Compound	Space group	System	Theory	Remark	Result
RhMnSrGe2	-	film with its surfaces parallel to the (100) planes, ca. 8 Å thick, outermost manganese exchanged for titanium	HSE06 hybrid DFT	-	computed E_gap 0.00 eV
V2Y2O7(110) surface	C2/m	d_slab = 16.0 Å	r2SCAN meta-GGA	-	surface energy per unit area 1.01 J m⁻²
Sn2In4Au3(100) surface	I-4m2	d_slab = 7.0 Å	HSE06 hybrid DFT	doubtful: the cell's symmetry or starting geometry may have kept it from a lower structure	work function φ 4.26 eV
Ni3TiGe2	P63/mmc	Si-on-Ge substitution, 1 out of 12	r2SCAN meta-GGA	-	DOS near E_F (about ±0.4 eV) 0.673 states/eV per atom
Sn4SbP2	R-3m	-	DFT-LDA	doubtful	DOS near E_F (about ±0.2 eV) 0.381 states/eV per atom
ZnCuLa4	P4/mmm	neutral La antisite on the Zn site, 24-atom supercell, elemental reference states	SG4	doubtful: it includes the strain energy of another functional's geometry	energy of formation 1.07 eV
W5Ti2C3N4	P3m1	-	HSE06 hybrid DFT	-	bulk modulus 365 GPa
Bi2GaY6	P31m	-	r2SCAN meta-GGA	-	DOS near E_F (about ±0.4 eV) 1.246 states/eV per atom
Bi3Pd12Pt	P4/mmm	neutral vacancy on the Pd sublattice (site 3 of 5), 32-atom supercell	r2SCAN meta-GGA	-	DOS near E_F (about ±0.4 eV) 0.677 states/eV per atom
orthorhombic CuGeO3	Pmma	sheet, 2 layers	HSE06+D3(BJ)	not the ground state	net magnetic moment μ 0.20 Bohr magnetons per atom
Hg6SeTe5	P2	-	DFT-LDA	-	computed maximum bandgap in the neighbourhood of the Fermi energy 0.664 eV; computed energy gap between occupied and unoccupied states 0.664 eV
AlIn6Sb7	R3	neutral vacancy on the Sb sublattice (site 3 of 3), 42-atom supercell, elemental reference states	PET-OMat-S (machine-learned potential)	-	energy of formation 2.33 eV
Hf3P(010) surface	Cmcm	d_slab = 5.1 Å	DFT (PBEsol)	-	DOS near E_F (about ±0.2 eV) 1.337 states/eV per atom
Ga5P2As2Sb	C2	In substituting for Ga (next to 2 As and 2 P), 1 in 15	PBEsol+D3	doubtful: it includes the strain energy of another functional's geometry	energy of substitution 0.35 eV
Ni2Ti	P63/mmc	-	MEAM (force field)	-	average volume per atom 12.8 A^3/atom
Ru4Sb3AsS4	P1	-	HSE06 hybrid DFT	-	average distance from Sb to its 4 nearest neighbors 2.565 Å